First-principles data

## TmNaSe₂ in #166
PBEsol results
density: 5.900 g/cm3
mean nearest-neighbor separation: 2.868 Å
lattice parameter a: 4.073 Å
c-axis lattice parameter: 20.56 Å
mean separation ⟨d⟩ between selenium and its 6 closest neighbors: 2.912 Å

## Ni₂Co₂PtHf in #115, superlattice period 2 + 2
PBEsol results
density: 13.59 g/cm3
mean nearest-neighbor separation: 2.475 Å
lattice parameter a: 4.707 Å
c-axis lattice parameter: 6.715 Å
mean separation ⟨d⟩ between nickel and its 6 closest neighbors: 2.364 Å
mean separation ⟨d⟩ between cobalt and its 6 closest neighbors: 2.356 Å

## Mo2IrCo in I4/mmm
r2SCAN results
density: 13.35 g/cm3
mean nearest-neighbor separation: 2.680 Å
lattice parameter a: 3.790 Å
c-axis lattice parameter: 7.672 Å
mean separation ⟨d⟩ between iridium and its 12 closest neighbors: 2.691 Å

## TiHfGe₂O₈ in #82, superlattice period 1 + 1
r2SCAN results
density: 7.000 g/cm3
mean nearest-neighbor separation: 1.823 Å
lattice parameter a: 4.779 Å
c-axis lattice parameter: 10.38 Å
mean separation ⟨d⟩ between hafnium and its 8 closest neighbors: 2.171 Å
mean separation ⟨d⟩ between titanium and its 8 closest neighbors: 2.120 Å

## InTlNb₆ in #115, superlattice period 2 + 2
r2SCAN results
density: 9.702 g/cm3
mean nearest-neighbor separation: 2.726 Å
lattice parameter a: 5.316 Å
c-axis lattice parameter: 10.62 Å
mean separation ⟨d⟩ between indium and its 12 closest neighbors: 2.965 Å
mean separation ⟨d⟩ between thallium and its 12 closest neighbors: 2.976 Å

## Al₄IrNiLu₂ in #12, superlattice period 2 + 2
r2SCAN results
density: 8.401 g/cm3
mean nearest-neighbor separation: 2.553 Å
lattice parameter a: 9.889 Å
lattice parameter b: 4.070 Å
c-axis lattice parameter: 13.92 Å
conventional unit-cell parameter β: 90.04 degrees

## Au₃Cu₃Pt₂ in #13, superlattice period 2 + 2
r2SCAN results
density: 16.36 g/cm3
mean nearest-neighbor separation: 2.639 Å
lattice parameter a: 9.233 Å
lattice parameter b: 5.543 Å
c-axis lattice parameter: 4.740 Å
conventional unit-cell parameter β: 101.4 degrees

## MoWCr2Ni2 in Pmma, 2 + 2 superlattice
r2SCAN results
density: 11.21 g/cm3
mean nearest-neighbor separation: 2.459 Å
lattice parameter a: 4.563 Å
lattice parameter b: 4.770 Å
c-axis lattice parameter: 6.824 Å
mean separation ⟨d⟩ between tungsten and its 16 closest neighbors: 2.796 Å

## Sr₂SiGeO₆ in #123, superlattice period 1 + 1
r2SCAN results
density: 5.926 g/cm3
mean nearest-neighbor separation: 1.995 Å
lattice parameter a: 5.274 Å
c-axis lattice parameter: 3.747 Å
mean separation ⟨d⟩ between silicon and its 6 closest neighbors: 1.831 Å
mean separation ⟨d⟩ between germanium and its 6 closest neighbors: 1.904 Å

## Ag₂YbLiSb₂ in #164
r2SCAN results
density: 7.969 g/cm3
mean nearest-neighbor separation: 2.867 Å
lattice parameter a: 4.594 Å
c-axis lattice parameter: 7.289 Å
mean separation ⟨d⟩ between antimony and its 10 closest neighbors: 3.066 Å

## GaHf₄Ge in #127, superlattice period 2 + 2
r2SCAN results
density: 12.29 g/cm3
mean nearest-neighbor separation: 2.755 Å
lattice parameter a: 6.646 Å
c-axis lattice parameter: 10.48 Å
mean separation ⟨d⟩ between germanium and its 10 closest neighbors: 2.797 Å
mean separation ⟨d⟩ between gallium and its 10 closest neighbors: 2.790 Å

## SnCdPb₂Se₂S₂ in #6, superlattice period 1 + 1
r2SCAN results
density: 6.968 g/cm3
mean nearest-neighbor separation: 2.870 Å
lattice parameter a: 7.212 Å
lattice parameter b: 4.173 Å
c-axis lattice parameter: 7.284 Å
conventional unit-cell parameter β: 109.4 degrees